Computed values

1. gaseous Si2H4, name: disilene: ωB97X-D3(BJ) Hirshfeld charge per SiH2 group 0.00 e